CeNi2B2C (I4/mmm) was studied in r²SCAN, where its net spin moment equals 0.09 μ_B/atom.

The (210) face of LiPaO3 (Pm-3m) was studied in r²SCAN, where its valence band maximum below the vacuum level equals 6.06 eV.

V_O⁰ in Ba2CuMoO6 (I4/mmm) was studied in r²SCAN+U, where its change in total cell magnetization due to one vacancy equals 0.54 μ_B.

NaYO2 (R-3m) was studied in HSE, where its calculated minimum direct band gap equals 6.04 eV.

The (111) face of LiPt2Al (Fm-3m) was studied in GGA-PBE, where its work function φ equals 3.51 eV.

Within our DFT code (PBE-D4), CHA-framework SiO₂ (0 Ge, Li sited at Ga) is found to have a binding energy of N2 of 34.2 kJ/mol, a binding energy of CO2 of 51.6 kJ/mol and a diameter of the largest free sphere (D_f) of 3.2 Å.

Within VASP and PySCF (embedded CASSCF), Rb2SnF6 doped with tetravalent manganese and held at 8 GPa is found to have a ²E excitation energy of 2.646 eV, a Stokes shift ΔE_S(⁴T_2) of 0.365 eV and an emission energy E_em of 2.339 eV.

Within r²SCAN+rVV10, CsTaB6O12 (R-3) is found to have a formation energy from the elements of -2.70 eV atom⁻¹.

Within r²SCAN, Si: silicon with 2 B added and 3 Si removed, in charge state −1, structure 00a8cc is found to have an energy change from the start of -0.31 eV.

Th2Ni2In (P4/mbm) was studied in r²SCAN, where its net spin moment equals 0.00 μ_B/atom.

Within r²SCAN, CsScO2 (R-3m) is found to have a calculated E_g of 2.72 eV.

a Σ3(111) Nb boundary containing Be solute was studied in VASP (PBEsol), where its mean solute segregation energy equals -1.78 eV per solute, its embrittlement potency equals -1.01 eV per solute, its weakest-bound solute segregation energy equals -1.78 eV and its grain boundary excess length equals 0.403 Å.

Within vdW-DF-cx, PbFCl-type PbIF is found to have a formation energy from the elements of -1.51 eV atom⁻¹.

Within G0W0 from r²SCAN, before the exciton, K2Ge2O3 (I2_13) is found to have a one-shot GW bandgap before subtracting the exciton binding energy of 3.37 eV.

Within HSE, ThSiO4 (I41/amd) is found to have a calculated E_g of 6.94 eV.

Within the study of a defect (r²SCAN, against HSE06's band edges), H_i in Cu2AlRhO4 (R-3m) is found to have an energy of formation of the defect with the Fermi energy at the gap centre, in the growth limit that favours it of 1.75 eV and a formation energy of interstitial H⁺ with the Fermi level at the valence band maximum of 0.38 eV.